Compound	Symmetry	Case	Functional	Remark	Result
amorphous In-Ga-Zn oxide (In:Ga:Zn = 3:2:1)	-	O atom (bonded to 2 In, 1 Ga and 1 Zn at 1.82 to 2.33 Å), defect-free, quenched sample 6	r2SCAN with semicore states	such values missed their lab check; a learned potential made the glass; the sign means little, as η is near 1	NQCC C_Q for ¹⁷O 2.30 MHz
β-silicon nitride	-	carbon at the silicon position neighboring hafnium at the silicon position (CSi–HfSi), charge 0, atom: Hf with 5 N at 2.00 to 2.37 Å, part of the defect	r2SCAN ΔSCF	such values missed their lab check, which had only other elements; the frozen core may make Hf's shifts 10 to 20% too large	Hf 4f BE shift referenced to the hafnium-on-silicon defect with charge 0 0.32 eV; initial-state term of ΔEB(Hf 4f) (reference: Hf on the Si site, defect charge 0) 0.39 eV; final-state component of the Hf 4f CLS (vs. Hf_Si with q = 0) -0.07 eV
Al(C2H5)Cl2 adsorbed on Al/Cu-terminated θ-CuAl2(101)	-	-	rev-vdW-DF2	-	d(Al_ads–Cu_surf), shortest 2.38 Å; shortest adsorbate-surface Al-Al bond length 2.98 Å; d(Cl_ads–Al_surf), shortest 2.31 Å; d_Al–C of the adsorbed species 1.96 Å; carbon–carbon bond length in the adsorbate 1.53 Å; maximum Al–Cl bond distance in the adsorbate 2.43 Å
reaction AlH(CH3)2* → AlH(CH3)* + CH3* on Al-terminated RuAl(100) precovered with 1.9 chd per nm²	-	1.61 nm² cell, chd: 1,3-cyclohexadiene	rev-vdW-DF2	-	length of the breaking Al-C bond in the transition state 3.70 Å; magnitude of the TS imaginary frequency with the slab atoms held fixed 200 1/cm; q_ads(TS), net Bader charge -0.52 e; change in forward activation energy on including zero-point energy -0.06 eV
crystalline BP (F-43m) containing 3.12 C_B impurities per hundred B sites (1.3×10²¹ cm⁻³)	-	periodic charge-neutral doping, pristine r2SCAN lattice constants, SOC not included	HSE06 on r2SCAN geometries	not checked against measurements	Bloch character of the unfolded band at the Fermi energy 61 %; C contribution to the band at the Fermi level 7.5 %; contribution of the replaced host atom to the band at the Fermi surface before doping 1.2 %
gaseous PbCl2	-	name: lead dichloride	G0W0@ωB97X-D3(BJ)//ωB97X-D3(BJ)	not checked against measurements	BE of occupied level 2 (levels counted from the highest, degeneracies grouped) 11.1 eV; BE of occupied level 3 (levels counted from the highest, degeneracies grouped) 11.7 eV; BE of occupied level 4 (levels counted from the highest, degeneracies grouped) 12.4 eV; BE of occupied level 5 (levels counted from the highest, degeneracies grouped) 16.9 eV; BE of occupied level 6 (levels counted from the highest, degeneracies grouped) 23.9 eV; BE of occupied level 7 (levels counted from the highest, degeneracies grouped) 24.4 eV
bare (110)-oriented Mo	-	band of the symmetric C-H stretch of CH2 bonded to C and three Mo (one mode per cell) at the reacting site before the step Et* → CH2=CH2* + H* (earlier: Et is adsorbed alone), cell area 1.1 nm²	rev-vdW-DF2	-	average bond length for the stretching mode 1.136 Å
hydroxylated m-ZrO2(-111) with 4.5 bridging OH/nm²	-	band of the Zr-O stretch of OH bonded to Hf and Zr (one mode per cell) at the reacting site after the step O-HfCl3* + H2O → O-HfCl2(OH)* + HCl (earlier: HfCl4 binds at O-H and loses Cl as HCl), cell area 1.3 nm²	GGA-PBEsol	the product may have lower forms	average bond length for the stretching mode 2.173 Å
tantalum metal	Im-3m	bound vacancy–sulfur pair, S coordinated by 5 Ta	r²SCAN	-	d_min(S-Ta) 2.54 Å; distance from S to the nearest ideal Ta lattice site (vacant) 0.75 Å
Rh(hfac)(CO)2* → Rh(CF3C(O)CC(CF3)O)(CO)2* + H* on Rh(211) with 5.6 O atoms nm⁻² preadsorbed	-	1.78 nm² cell, hfac: hexafluoroacetylacetonate	rev-vdW-DF2	-	length of the breaking C-H bond in the transition state 1.72 Å; magnitude of the TS imaginary frequency with the slab atoms held fixed 813 1/cm; q_ads(TS), net Bader charge -0.56 e; change in forward activation energy on including zero-point energy -0.21 eV
bare Al(111)	-	C atom (in C4F4; bonded to C, and to 3 Al of the surface) of reacted hexafluorobutadiene (split into 2 × F (on Al) and C4F4 (on Al)), coverage 0.91 per nm²	r2SCAN ΔSCF on r2SCAN+rVV10 geometries	its lab check passed, but had no case like this; other products may be lower	C 1s core-level binding energy relative to EF (calibrated against one experimental peak) 282.35 eV
amorphous InZnO_x (In/Zn = 1/1)	-	Zn atom (bonded to 4 O; 3.54 Å from the defect) (the lower in shift of 2 such) at an O vacancy (charge +2; the missing O was bonded to 1 In and 2 Zn; nearest metals Zn at 2.0 Å, In at 2.1 Å, Zn at 2.4 Å, Zn at 3.4 Å and Zn at 3.4 Å)	r²SCAN	not checked against measurements; a learned potential made the glass; includes a lasting rearrangement of the glass; without the cell's charged background, about 0.2 eV higher per unit of positive charge; with the core hole its sign may differ	initial-state zinc 1s core-electron binding energy minus its mean value in the film without defects -0.02 eV; initial-state zinc 1s core-electron binding energy minus that of the same atom without the defect 0.01 eV
bare Ir(111)	-	gain peak (mostly the rock of CH3 bonded to N; the lower in wavenumber of 2 such) in the infrared difference spectrum (after less before, reacting groups only, field normal to the surface, 20 cm-1 line width) of the step Hf(NMe2)4 → Hf(NMe2)3* + NMe2*, 1.0 nm² cell	r2SCAN+rVV10	not checked against measurements; the product may have lower forms	gain in integrated IR intensity per cell, taken as that of one line of matching height 2.2 km/mol
pre-reaction complex of the gas-phase protolysis AlCl2F + HF → AlClF2 + HCl	-	S = 0	PBE0-D3(BJ)//ωB97X-D3(BJ)	not checked against measurements	relative enthalpy ΔH at 298 K (isolated reactants taken as zero) -57.4 kJ mol⁻¹
reaction Si3H8* + Cl* → SiH3SiH2SiH2* + HCl* on Si-terminated CoSi2(111) precovered with 9.0 Cl per nm²	-	surface cell area 1.12 nm²	r2SCAN+rVV10//rev-vdW-DF2	not checked against measurements; the surface itself rearranges; the layer rearranges into a higher form than its reference, and a lower one may exist; may include a further rebuilding of the surface	reaction energy at infinite separation of the adsorbed species 0.47 eV
alpha-quartz SiO2	P3221	Cd on Si's site, charge -1, spin 1/2, about C1 symmetry, nucleus: O with 1 Si at 1.57 Å and 1 Cd at 2.05 Å, 2.97 Å from the atom with the most spin	r2SCAN on HSE06 geometries	in a test radical the isotropic part was over 25% off the all-electron value	a_iso(¹⁷O) -13.3 MHz; ¹⁷O anisotropic HFCC A_aniso (A∥ = A_iso + 2A_aniso) -15.1 MHz
freestanding ZrO2 membrane with (101) faces and 6 cation layers, derived from the tetragonal P42/nmc polymorph	-	hkl for a 3.6 × 3.6 × 5.2 Å cell, adsorbate-free, 2 Zr → Sc substitution + 1 O vacancy per 45 Å² cell, Sc in cation layer 2 (surface = 1)	LDA on r2SCAN+rVV10 geometries	not checked against measurements; the doped film is only metastable	E_sol, Sc from bixbyite Sc2O3, monoclinic ZrO2 given off 0.092 eV per Sc; Δ(E_vac,near − E_vac,far) on doping (faces near to and far from the dopants) -0.85 eV
SiH3SiH2–H bond-breaking step Si2H6* → SiH3SiH2* + H* on Si-terminated t-MoSi2(112) with 4.0 PF3 nm⁻² preadsorbed	-	surface cell area 1.24 nm²	harmonic transition-state theory on rev-vdW-DF2	this method missed its lab check on clean surfaces' barriers; the surface itself rearranges; the layer rearranges into a lower form than its reference; an adsorbed state may be short-lived; the layer has a lower arrangement that the search missed; counts from the reactant's rearranged layer; the top may be too high, as its layer is in a higher form than the reactant's; the search may have missed a lower arrangement of the layer	log₁₀ of the forward rate constant kf (s⁻¹) at 200 °C 6.9; log₁₀ of the forward rate constant kf (s⁻¹) at 300 °C 7.7; log₁₀ of the forward rate constant kf (s⁻¹) at 400 °C 8.3
gaseous Ni(NH2NH)(dmap)	-	dmap: 1-dimethylamino-2-propoxide	PW6B95-D3(BJ)//ωB97X-V	-	spin-state energy of the triplet with respect to the singlet 21.7 kJ mol⁻¹
adsorption structure of WCl5 on bare, non-hydroxylated β-Ga2O3(010)	-	0.73 intact molecules per nm²	ωB97M-V//r2SCAN+rVV10	not checked against measurements; the surface is metastable, as it has a lower form; at best metastable, as a reacted form is lower in r2SCAN+rVV10; a bond of the surface opens	adsorption energy (negative if bound) -4.06 eV
IGZO	-	PKA on the O sublattice, layered Ga/Zn-ordered structure (b < a < c), 1 Ga + 3 In bonded neighbours, 182-atom box, T = 0 K, kick tilted about 3° from [-100], 28° off the nearest bond direction, miss distance 1.1 Å to the In atom 2.0 Å ahead, single 22.6 eV run	r2SCAN molecular dynamics	may be off, as a trajectory didn't conserve energy well	E_kin of the PKA at 27.87 fs 1.29 eV; E_kin of the PKA at 41.47 fs 0.59 eV; E_kin of the PKA at 61.81 fs 0.08 eV; E_kin of the PKA at 94.44 fs 0.19 eV; E_kin of the PKA at 140.98 fs 0.39 eV; E_kin of the PKA at 210.35 fs 0.03 eV
In on Si's site with added H near the interface of pseudomorphic Si0.75Ge0.25 on Si(001)	-	z = 3.4 Å into Si, with z = 0 at interface 1	HISS	one site in one model; the passivant doesn't stay bonded at the defect; not checked against measurements	dissociation energy for release of a free H atom, defect charge q = -1 in both initial and final states 0.19 eV
gas-phase ion-pair formation e⁻ + TiF2(NMe2) → TiF2⁻ + NMe2⁺ (rearranged) + e⁻	-	-	PBE0-D3(BJ)//ωB97X-D3(BJ)	not checked against measurements	thermochemical reaction threshold ΔE(0 K) 8.62 eV
tetragonal rutile stannic oxide	-	copper at the tin position (CuSn), charge 0, spin 3/2, about C2v symmetry, nucleus: Cu with 6 O at 1.92 to 2.08 Å, part of the defect and with the most spin	r2SCAN on HSE06 geometries	the ground state is unsure	Voronoi spin population of the atom 1.033 electrons
wurtzite GaN	P63mc	O on N's site next to interstitial H, net spin 1 μB at charge +1 and 0 μB at charge 0, in a metastable form at charge +1	HSE	one charge is never the lowest (negative U); the pair isn't bound at some charges; such barriers missed their lab check, and real ones can be far lower	classical barrier for electron capture at charge state +1 (configuration-coordinate diagram) 0.15 eV; Eb (Marcus), electron capture, q = +1 0.23 eV; Marcus barrier for hole capture in charge state 0 0.00 eV
CdF2(111)	-	ligand transfer F* + TiCl4 → Cl* + TiFCl3, which hands Cl to a top Cd atom (originally bonded to 7 F), 1.50 nm² surface cell	ωB97M-V//r2SCAN+rVV10	r2SCAN+rVV10 missed its lab check on barriers; a higher saddle may lie on the way; a more strongly bound state lies off this path	overall energy barrier, desorption included (largest energy rise from any state to any later state) 1.12 eV
planar-constrained hexagonal h-AlN with 16.7% of the cations replaced by Zn and 16.7% by Si	-	+2% biaxial strain relative to the wurtzite phase's (0001) plane, one Al32Zn8Si8N48 SQS cell	DFT-LDA	the same calculation in HSE06 missed its lab check	calculated Eg (counting any defect levels) 2.47 eV
gaseous Nb(O)Et3	-	name: triethyloxoniobium	ωB97M-V without VV10//ωB97X-D3(BJ)	not checked against measurements	electronic contribution to the mean static polarizability 18.4 Å^3
interface-adjacent O interstitial in the Al2O3/Al0.25Ga0.75N(0001) heterostructure	-	5.9 Å into the Al0.25Ga0.75N from interface 1, the Ga face, (0001), of Al0.25Ga0.75N against Al2O3, bonded to 1 Al + 3 Ga at charge +2, bonded to 1 Al + 2 Ga at charge -2	TASK	one site in one model; includes a wider rearrangement of the stack; the defect moves or rebonds away from this site; the same calculation in HSE06 missed its lab check	thermodynamic charge transition level ε(+2/0) referenced to the Al0.25Ga0.75N valence band maximum 1.18 eV
one boron atom introduced into the amorphous Ti35Al15N50 structure	-	in one cell, at the most stable site, with nearby atoms N 1.52, Al 2.17, Ti 2.28, Ti 2.45, Ti 2.56, Ti 2.57, Ti 2.67 Å away, without zero-point energy	RPBE on rescaled r2SCAN geometries	not checked against measurements; a most stable site has a host atom moved to another place, and a lower one may have been missed; a learned potential made the glass	minimum solution energy over sites, per atom, relative to α-rhombohedral B 0.17 eV
cubic gallium(III) arsenide	-	nitrogen at the arsenic position neighboring silicon at the gallium position (NAs–SiGa), charge 0, spin 1/2, about Cs symmetry, nucleus: Ga with 4 As at 2.45 to 2.48 Å, 6.7 Å from the atom with the most spin, mean of 2 alike	DD-PBE0 on HSE06 geometries	this charge is never the stable one; probably depends on the cell's size	Voronoi spin population of the atom 0.012 electrons
TiTaN2	I41/amd	interstitial silicon diffusion, chemically ordered alloy	optB86b-vdW on r2SCAN geometries	not checked against measurements; sensitive to the numerical settings	diffusion barrier along [100] 1.25 eV; migration energy for three-dimensional diffusion 1.62 eV; highest saddle-point energy along the Si diffusion path relative to bulk Si 9.51 eV; diffusion barrier between interstitial sites, excluding paths that rest on a host atom's site 1.09 eV